DFT results

Within r²SCAN+rVV10, the ligand transfer O* + COF2 → O-COF* + F*, which hands F to a top Y atom (originally bonded to 5 O) on clean bixbyite Y₂O₃(111) (lateral cell area of 1.94 nm²) (remark: the saddle covers only a later part of the step) is found to have a zero-point energy contribution to the activation energy from the adsorbed state of -0.02 eV and a zero-point energy correction to the transition-state energy, relative to the separated reactants of 0.02 eV.
Ti-doped Ge (Fd-3m, 6.8×10²⁰ cm⁻³, 1.56 at.% substitutional Ti) (regularly spaced neutral dopants, constrained to the pristine r2SCAN cell) was studied in r2SCAN (remark: not checked against measurements), where its computed E_g(strained) − E_g(unstrained) for the dopant-induced lattice strain alone equals -0.017 eV.
The ligand transfer F* + HCOOH → HCOO* + HF, which hands HCOO to a top Al atom (originally bonded to 2 O and 2 F) on amorphous Al2O3 with 7.2 F per nm² (1.11 nm² cell) was studied in r²SCAN+rVV10 (remark: this method missed its lab check on barriers; no saddle was found; one patch of a glass that a learned potential made; the barrier may be largely the molecule's release from another site; the ligand ends on another atom; the surface is metastable, as it has a lower form), where its intrinsic activation energy (relative to the adsorbed reactant) equals 1.18 eV.
The point defect Sn_Ta in tantalum disilicide [P6₂22] was studied in PBEsol on r²SCAN geometries (remark: not checked against measurements), where its solution energy of Sn relative to bulk Sn and bulk Ta equals 5.34 eV.
the reaction Ru(acac)2(CO)₂* → Ru(acac)(CO)₂* + acac* on Ru(101̄5) precovered with 5.9 CO per nm² (1.69 nm² cell, acac: acetylacetonate) was studied in harmonic transition-state theory on optB88-vdW//rev-vdW-DF2 (remark: the same calculation in rev-vdW-DF2 missed its lab check on clean surfaces' barriers; DFT didn't follow the whole path; may be too fast, as any rise to the separated fragments isn't counted), where its log10 of the forward rate constant in s⁻¹ at 200 °C equals 2.8, its log10 of the forward rate constant in s⁻¹ at 300 °C equals 4.9 and its log10 of the forward rate constant in s⁻¹ at 400 °C equals 6.4.
Within r2SCAN, the Si_C-Cᵢ associate in 4H-silicon carbide (most favourable atomic arrangement for each defect charge) (remark: not checked against measurements) is found to have an Ω_rel at q = 0 of 23.8 Å3, a dE_f/dε for biaxial strain in the (001) plane, tension positive, q = 0 of -841 meV/%, a strain derivative of the defect formation energy for uniaxial stress along [100] (tensile strain positive), charge state 0, minimum over defect orientations of -413 meV/% and a rate of change of the formation energy with uniaxial-stress tensile strain along [100], q = 0, highest value over orientations of -191 meV/%.
Within LDA on r²SCAN+rVV10 geometries, a RuAl(110)/Pca2_1-Hf₀.₅Zr₀.₅O₂(001)/RuAl(110) heterostructure under short-circuit boundary conditions (8 cation planes thick, ordered alloy, CsCl-type RuAl strained to fit the film, abrupt single-domain model, polarization counted from cubic fluorite, with 1/2 O removed and 1/2 F added for each outermost cation at its top interface, polarized toward the top interface) (remark: not checked against measurements; includes any change in the interface's reconstruction) is found to have an energy change from the stoichiometric interface (relative to O2 and F2 at 0 K, uncorrected) of 0.00 eV per O replaced.
A Cl atom (in ClSi; bonded to Si) of reacted SiCl2 (split into ClSi (on W) and Cl (on W)) on bare W(110) (coverage 0.88 per nm²) was studied in PBEsol ΔSCF on r²SCAN+rVV10 geometries (remark: its lab check passed, but had no case like this; other products may be lower), where its BE(Cl 2p3/2) relative to the Fermi edge with single-line experimental calibration equals 198.98 eV.
Within HSE06 on r²SCAN+rVV10 geometries, (C, O)-codoped wurtzite Al₀.₇₅Sc₀.₂₅N (2.08% and 2.08% of anion sites, respectively) (zero pressure, single Al₃₆Sc₁₂CN₄₆O SQS realization, lowest switching path found with all atoms free to move independently, 48 f.u.) (remark: not checked against measurements) is found to have a switching barrier E_b of 65.7 meV per formula unit.
Within r²SCAN-D4/SMD//B3LYP-D4 with 12 explicit outer waters, the dissociation of aqueous [GaF₃(H₂O)₃] into H⁺ and [GaF₃(OH)(H₂O)₂]⁻ (remark: the same calculation in ωB97M-V/SMD missed its lab check; the method's mean absolute error on like measurements is 2.6 log units) is found to have a −log₁₀ K_a (T = 25 °C) of 5.5.
An O atom (bonded to 2 Ga and 1 Zn; 3.02 Å from the defect) at interstitial H (charge -1; as a hydroxyl; nearest metals Zn at 2.3 Å, Ga at 2.4 Å, Ga at 2.5 Å, Zn at 2.6 Å and Ga at 3.3 Å) in amorphous GaZnO_x (Ga/Zn = 2/1) was studied in HSE06 on r²SCAN geometries (remark: such values missed their lab check; a learned potential made the glass; it may ionize in a larger cell; metals trap two of the electrons), where its ¹⁷O quadrupolar coupling constant C_Q equals 5.38 MHz.
The band of the antisymmetric deformation of CH3 bonded to Si (6 modes per cell) at the reacting site before the step O-SiMe3* + Si2Cl6 → O-Si(SiCl3)Cl2* + SiMe3Cl (earlier: SiMe3(NMe2) binds at O-H and loses NMe2 as HNMe2; SiCl3 = trichlorosilyl) on α-cristobalite SiO2(101) with 4.9 single silanols per nm² (1.6 nm² cell) was studied in PBEsol (remark: not checked against measurements; rough, from few k-points), where its per-cell infrared absorption intensity summed over x and y in the surface plane equals 6.3 km/mol.
Within PBEsol on r²SCAN geometries, the recoil ejection of ZnCl from the surface of initially bare amorphous InGaZnO₄ surface with O replaced by 2 Cl (0.9 per nm²) (ZnCl with its bridging ligands kicked collectively along the outward normal, 2 Zn–O + 1 Zn–Cl + 1 Cl–Zn bonds to the surface, Zn depth 1.37 Å below the top atom, cell area 1.16 nm², 0 K) (remark: not checked against measurements; a learned potential made the glass) is found to have an energy to remove a neutral ZnCl fragment to infinity without any relaxation of 6.46 eV.
The Lu_Hf-Sc_Hf associate in monoclinic hafnium oxide (charge -1, spin 1/2, about C1 symmetry, nucleus: Hf with 7 O at 2.04 to 2.23 Å, 2.2 Å from the atom with the most spin) was studied in PBEsol on HSE06 geometries (remark: this charge is never the stable one; the isotropic part lacks core polarization), where its isotropic component of the ¹⁷⁷Hf hyperfine tensor equals -12.7 MHz and its ¹⁷⁷Hf anisotropic hyperfine parameter b (A∥ = a + 2b) equals -0.38 MHz.
The 13 O atoms (those within 4 Å of the defect) at an O vacancy (charge +2; the missing O was bonded to 1 In and 3 Zn; nearest metals Zn at 1.8 Å, Zn at 2.0 Å, In at 2.7 Å, Zn at 2.7 Å and In at 3.3 Å) in amorphous In-Zn oxide (In:Zn = 2:1) was studied in r2SCAN (remark: not checked against measurements; a learned potential made the glass; without the cell's charged background, about 0.2 eV higher per unit of positive charge), where its average O 1s XPS binding-energy shift (initial-state approximation, referenced to the same atoms without the defect) equals 0.27 eV.
Within ωB97M-V/SMD//B3LYP-D4, the first intermediate in the aqueous cleavage of the Si-Ge bond of SiH₂(GeH₃)-GeH₃ (a cluster model of SiGe) by F⁻ (1 further explicit water, etchant at 1 mol/L, associative path; at this point: adduct) is found to have a Si(central)–Ge(leaving) Wiberg index of 0.95, an IAO atomic charge at the Si centre of 0.63 e, an intrinsic atomic orbital (IAO) charge of the departing germanium of 0.16 e and a Si-F WBO (newly formed bond) of 0.33.
Within HSE06, the point defect Coᵢ in gallium arsenide (charge +1, spin 1, about Td symmetry, nucleus: As with 4 Ga at 2.41 to 2.46 Å, 4.98 Å from the atom with the most spin, mean of 4 alike) (remark: the isotropic part lacks core polarization; in a test radical the isotropic part was over 25% off the all-electron value) is found to have an A_iso(⁷⁵As) of -2.06 MHz and an axial hyperfine interaction parameter b for ⁷⁵As (where A∥ = a + 2b) of -0.02 MHz.
Within B2GP-PLYP-D3(BJ)//ωB97X-D3(BJ), the gas-phase dissociative electron attachment e⁻ + SiMe3(hfac) → SiMe3 + hfac⁻ (hfac: hexafluoroacetylacetonato) (remark: not checked against measurements) is found to have an E_th (thermochemical, 0 K) of 0.58 eV.
diffusion of the pair of substitutional Cu and a vacancy on Al sites along the Σ5 (210)[001] symmetric tilt grain boundary in L12 Al3Sc was studied in PBEsol (remark: not checked against measurements), where its migration energy barrier in the [001] direction equals 0.67 eV, its migration energy barrier in the [12̄0] direction equals 1.43 eV, its lowest activation energy for migration along the boundary minus that in the bulk equals -0.49 eV and its migration barrier in the easiest direction minus the bulk's, plus the segregation energy equals -1.96 eV.
Within B3LYP-D4/C-PCM, the second transition state in the aqueous cleavage of the In-O bond of In(OH)2(H2O)-OSi(OH)3 (a cluster model of a silicate of In) by F⁻ (3 further explicit waters, etchant at 1 mol/L, a path on which the metal first binds the new group; at this point: 2 H transfers) is found to have an absolute value of the imaginary frequency of 1171 1/cm.
Within HSE06 + one-dimensional multiphonon theory, the Be_Al-V_N associate in aluminum nitride (spin-polarized, total moment 0 μB at charge state +2 and 1 μB at charge state +1) (remark: such values missed their lab check badly, and real capture can be far faster) is found to have a direct nonradiative multiphonon hole capture cross section at T = 300 K, initial charge state +1 of 5.1e-20 cm², a direct nonradiative multiphonon hole capture cross section at T = 150 K, initial charge state +1 of 5.8e-21 cm², a direct nonradiative multiphonon hole capture cross section at T = 450 K, initial charge state +1 of 1.4e-19 cm², a direct multiphonon hole capture coefficient at 300 K for the defect in charge state +1 of 4.7e-13 cm³/s and a thermal activation energy of σ_p near 300 K, hole capture by the defect in charge state +1 of 0.07 eV.
The C_S-C_S associate in 2H-tungsten disulfide [P6₃/mmc] (2H polytype, at the measured lattice, charge 0, D3h symmetry, local vibrational mode: the 2nd highest of 5, shared by the defect's C and C) was studied in r2SCAN, where its fractional contribution of one of the defect's two carbon atoms to the kinetic energy of the mode equals 0.48, its proportion of the vibrational mode's kinetic energy carried by the other atom of the defect's C pair equals 0.48 and its angle between the c axis and the displacement of one of the two C atoms in the defect equals 0 deg.
Within rev-vdW-DF2, an ordered monolayer of the silanetriol C10H7F17O3Si (O-H* + R-Si(OH)3 → O-Si(OH)2R* + H2O, R = 1H,1H,2H,2H-perfluorodecyl) on Si(111), with one OH on each top Si atom (3.13 molecules per nm², 2 per cell) (remark: this kind of calculation missed its lab check; such tilts were far too large; the silanes aren't cross-linked) is found to have an average chain tilt angle with respect to the surface normal of 35.5 deg.
A free-standing 3.95 nm thick (110) film of Ir [Fm-3m] (29 atomic layers) was studied in RPBE on rescaled r²SCAN geometries (remark: a lower magnetic state may have been missed), where its electronic density of states at the Fermi energy, N(E_F) equals 1.06 states/(eV atom).
Within HSE06 on r²SCAN geometries, a Zn atom (bonded to 4 O; 3.55 Å from the defect) at an O vacancy with one H 3.6 Å away (charge -1; as H on metal; the missing O was bonded to 1 In, 2 Ga and 1 Zn; the metals nearest to the vacant site are Ga at 1.3 Å, In at 1.7 Å, Zn at 2.7 Å, Ga at 3.1 Å and Zn at 3.3 Å) in a-InGaZnO (In:Ga:Zn = 2:1:3) (remark: such values missed their lab check; a learned potential made the glass; metals trap two of the electrons, and in HSE06 such forms are almost never as stable as charge +1; the sign means little, as η is near 1) is found to have an electric quadrupole interaction constant C_Q(⁶⁷Zn) of 12.8 MHz.
The Al_Zr-W_Hf associate in HZO [Pc] (polar orthorhombic phase, Hf and Zr in alternate (001) planes, charge -2, spin 3/2, about C1 symmetry, nucleus: W with 6 O at 2.08 to 2.24 Å, part of the defect and with the most spin) was studied in PBEsol on HSE06 geometries, where its integrated spin magnetization in the atom's Voronoi volume equals 2.007 electrons.
An O atom (neighbours Ga at 1.91 Å (which has 4 O), Zn at 1.98 Å (4 O), In at 2.12 Å (6 O), In at 2.24 Å (5 O)) in a-InGaZnO (In:Ga:Zn = 1:4:1) (pristine structure from quench run 7) was studied in r²SCAN ΔSCF (remark: not checked against measurements; a learned potential made the glass), where its ΔBE(O 1s) relative to the O mean in the defect-free film equals 0.41 eV.
Within r2SCAN, the N_O-P_Si associate in zirconium silicate [I4₁/amd] (charge +1, Cs symmetry, atom: the defect's N, with 1 P, 2 Zr and 4 O as neighbours) is found to have a highest local vibrational mode (LVM) frequency with only this atom allowed to move of 912 1/cm, a ν̃_E (intermediate-stiffness axis, all other atoms fixed) of 465 1/cm and a lowest principal Einstein frequency of the atom with the rest of the lattice held fixed of 363 1/cm.
Within r²SCAN+rVV10, the band of the symmetric Mo-O stretch of O bonded to Cu and Mo (one mode per cell) at the reacting site after the step MoO2Cl2 → MoO2Cl* + Cl* on adsorbate-free Cu(111) (lateral cell size 0.9 nm²) (remark: the product may have lower forms) is found to have a mean internuclear distance r of the bonds taking part in the stretch of 1.734 angstrom and a bond-projected interatomic force constant in Cartesian coordinates of 36.2 eV/Å².
Within ωB97M-V//ωB97X-D3(BJ), the gas-phase reaction Ta(CH₃O)₃Cl₂ + CH₃OH → Ta(CH₃O)₄Cl + HCl (remark: this method missed its lab check on transition metals' reaction enthalpies) is found to have a H(products) − H(reactants) at 298 K of 6.3 kJ/mol, a ΔG_rxn (100 °C, 1 bar) of 12.9 kJ/mol, a ΔG_rxn (200 °C, 1 bar) of 14.8 kJ/mol, a ΔG_rxn (300 °C, 1 bar) of 16.7 kJ/mol and a ΔG_rxn (400 °C, 1 bar) of 18.4 kJ/mol.
Within r²SCAN on HSE06 geometries, the Si_In-Zn_In associate in bixbyite indium oxide (charge +1, spin 1/2, on the In site with 6 O at a mean 2.19 Å and the In site with 6 O at a mean 2.19 Å, about C1 symmetry, nucleus: Si with 4 O at 1.65 to 1.68 Å, part of the defect, 2.63 Å from the atom with the most spin) (remark: a lower, rearranged state exists; the isotropic part lacks core polarization) is found to have an isotropic ²⁹Si hyperfine parameter A_iso of 16.7 MHz and an anisotropic part b of the silicon-29 hyperfine interaction (where A∥ = a + 2b) of -0.50 MHz.
Within HSE06, the point defect Au_Ti in rutile titanium dioxide (spin-polarized, total moment 1 μB at charge state -2 and 0 μB at charge state -3, not the lowest-energy structure but a metastable one at charge state -2) (remark: depends on the cell's size; the host also self-traps holes; a lower state was found; such barriers missed their lab check, and real ones can be far lower) is found to have a Marcus barrier for hole capture in charge state -3 of 1.11 eV.